Calculations on the (010) facet of SnGe$_{3}$Te$_{4}$ (space group Cm) (6.3 Å thick film) with DFT-PBEsol yield an ionization potential (IP) of 4.67 eV.
Calculations on ZnGeFe$_{4}$O$_{8}$ (space group F$\bar{4}$3m) with RPBE yield a net spin moment of 1.29 μ_B/atom.
Calculations on Ti$_{2}$N$_{2}$O (space group Cmc2$_{1}$) with MACE-MPA-0 (machine-learned potential) yield a bulk modulus K of 70 GPa.
Calculations on P incorporated on the O sublattice (next to 2 Cd and 4 Mg) in Mg$_{2}$CdZnO$_{4}$ (space group P4/mmm) (substituted fraction x = 1/16) with DFT (LDA) (remark: doubtful: it includes the strain energy of another functional's geometry) yield a ΔE$_{sub}$ of 7.31 eV.
With DFT (LDA), we obtain for In$_{4}$Al$_{2}$Ga$_{2}$S$_{3}$Se$_{5}$ (space group Pm) an electron band mass of 0.12 m_0.
With DFT-PBE, we obtain for a neutral missing Si atom (site 2 of 3) in Ge$_{3}$Si$_{5}$ (space group C2/c) (32-atom simulation cell) an average outward breathing displacement of the defect's nearest neighbours of -0.166 Å and a maximum host-atom displacement of 0.277 Å.
With DFT-PBE, we obtain for In$_{2}$Ga$_{3}$AlN$_{6}$ (space group P3m1) an a-axis lattice constant of 3.319 Å and a length of lattice vector c of 16.31 Å.
With DFT-PBEsol, we obtain for Zn substituting for Al (11-fold site) in Sc3Ta3Al2N2 (space group Amm2) (1 in 6) a ΔE$_{sub}$ of 0.26 eV.